Simulation summary

gaseous Sb(tBu)Cl2⁻ (doublet, anion of: (tert-butyl)dichloroantimony) was studied in ωB97X-D3(BJ), where its ZPVE equals 3.353 eV.

Ti on Hf's site next to a vacancy of O in HfSiO4 [I41/amd] (charge +1, spin 1/2, about Cs symmetry, nucleus: O with 1 Si at 1.65 Å, 1 Hf at 2.19 Å and 1 Ti at 2.19 Å, 2.19 Å from the atom with the most spin) was studied in DD-PBE0 on HSE06 geometries (remark: the sign means little, as η is near 1), where its ¹⁷O nuclear quadrupole coupling e²Qq/h equals 3.71 MHz.

Within harmonic transition-state theory on RPBE//rev-vdW-DF2, Al(CH₃)₃* → Al(CH₃)₂* + CH₃* on Ti-precovered, Al-terminated Al₃Ti(110) (17.9 Ti/nm²) (A = 1.4 nm²) (remark: the surface itself rearranges; the program warned about an electronic state; the layer rearranges into a lower form than its reference; no saddle was found on the path) is found to have a log10(k_rev/s⁻¹) at 300 °C, per site at unit coverages of 1.2.

Within HSE06 ΔSCF on r2SCAN geometries, an O atom (neighbours Zn at 1.90 Å (which has 4 O), Zn at 1.90 Å (4 O), Zn at 2.00 Å (4 O), Zn at 2.05 Å (4 O)) in amorphous phase of In-Ga-Zn-O with 5:1:6 cation stoichiometry (quenched structure 6, no defects) (remark: not checked against measurements; a learned potential made the glass) is found to have an oxygen 1s core-level binding energy minus its mean value in the film without defects of 0.03 eV.

Y on Al's site next to Zr on Al's site in wurtzite AlN [P63mc] (in its lowest form at each charge) was studied in HSE06 (remark: its two charges lie on unlike sites or axes; not checked against measurements), where its E(0/−1) - E_VBM equals 4.92 eV, its pressure coefficient of ε(0/-1) − EV equals 7 meV/GPa and its pressure dependence of the (0/-1) level depth below EC, d(EC − ET)/dP equals 36 meV/GPa.

ClF3 adsorbed on α-cristobalite SiO2(101) with 4.9 F per nm² (coverage 0.61 per nm², intact) was studied in rev-vdW-DF2//r2SCAN+rVV10 (remark: not checked against measurements), where its electronic adsorption energy ΔE_ads, exothermic negative equals -0.27 eV.

Within RPBE//rev-vdW-DF2, atomic O adsorbed on Mo(110) precovered with 1.1 PhMe per nm² (1.75 nm² cell) (remark: the same calculation in rev-vdW-DF2 missed its lab check on clean surfaces; the clean surface's cell may differ in width) is found to have an adsorption energy relative to that on the clean surface (positive = destabilized) of 0.05 eV.

In-site-doped InSb (F-43m) with 4.5×10²⁰ Sn atoms per cm³ (3.12% of that sublattice) (non-SOC calculation, ordered array of charge-neutral dopants, undoped r2SCAN+rVV10 cell parameters) was studied in TASK on r2SCAN geometries (remark: the same calculation in HSE06 missed its lab check), where its calculated Δ(EC − EV) of the pristine host with the same density n of jellium-compensated electrons equals -0.009 eV.